DFT results

r2SCAN+rVV10 predicts that Cs$_3$KNp$_2$Se$_6$ [C2/m] has a Bader partial charge averaged over Cs sites of 0.78 e, a Bader partial charge averaged over K sites of 0.79 e, a Bader partial charge averaged over Np sites of 1.92 e and a Bader partial charge averaged over Se sites of -1.16 e. r2SCAN predicts that Sr$_3$Cu$_2$Si$_3$ [Cmcm] has a Bader partial charge averaged over Sr sites of 1.36 e, a Bader partial charge averaged over Cu sites of -0.53 e and a Bader partial charge averaged over Si sites of -1.00 e. r2SCAN predicts that MnFeGe [P$\bar{6}$2m] has a Bader partial charge averaged over Mn sites of 0.60 e, a Bader partial charge averaged over Fe sites of 0.02 e and a Bader partial charge averaged over Ge sites of -0.63 e. r2SCAN+U gives Na$_3$LiPu$_2$O$_6$ [C2/m] a Bader partial charge averaged over Na sites of 0.87 e, a Bader partial charge averaged over Li sites of 0.92 e, a Bader partial charge averaged over Pu sites of 2.33 e and a Bader partial charge averaged over O sites of -1.36 e. r2SCAN gives BaRh$_2$IrGa$_4$ [R$\bar{3}$m] a Bader partial charge averaged over Ba sites of 1.18 e, a Bader partial charge averaged over Rh sites of -0.81 e, a Bader partial charge averaged over Ir sites of -0.96 e and a Bader partial charge averaged over Ga sites of 0.35 e. r2SCAN+rVV10 gives Ca$_3$SbP [Pnma] a Bader partial charge averaged over Ca sites of 1.42 e, a Bader partial charge averaged over Sb sites of -2.11 e and a Bader partial charge averaged over P sites of -2.15 e. r2SCAN+rVV10 gives C$_{36}$H$_{20}$F$_8$N$_4$O$_8$ [P$\bar{1}$] a Bader partial charge averaged over C sites of 0.45 e, a Bader partial charge averaged over H sites of 0.22 e, a Bader partial charge averaged over O sites of -1.25 e, a Bader partial charge averaged over N sites of -1.37 e and a Bader partial charge averaged over F sites of -0.68 e. r2SCAN gives Ca$_2$Rh$_4$GeSb$_3$ [P$\bar{4}$m2] a Bader partial charge averaged over Ca sites of 1.44 e, a Bader partial charge averaged over Rh sites of -0.80 e, a Bader partial charge averaged over Ge sites of 0.07 e and a Bader partial charge averaged over Sb sites of 0.08 e. r2SCAN predicts that Sc$_2$Mg$_2$Tc [I4/mmm] has a Bader partial charge averaged over Sc sites of 1.29 e, a Bader partial charge averaged over Mg sites of -0.02 e and a Bader partial charge averaged over Tc sites of -2.53 e. r2SCAN+rVV10 gives Ba$_2$RhSbN [P4/mmm] a Bader partial charge averaged over Ba sites of 1.30 e, a Bader partial charge averaged over Rh sites of -0.09 e, a Bader partial charge averaged over Sb sites of -1.28 e and a Bader partial charge averaged over N sites of -1.22 e. r2SCAN+rVV10 gives La$_6$Bi$_2$TeSe$_3$ [C2/m] a Bader partial charge averaged over La sites of 1.53 e, a Bader partial charge averaged over Bi sites of -1.60 e, a Bader partial charge averaged over Te sites of -1.41 e and a Bader partial charge averaged over Se sites of -1.53 e. r2SCAN gives Ta [Im$\bar{3}$m] a Bader partial charge averaged over Ta sites of 0.00 e.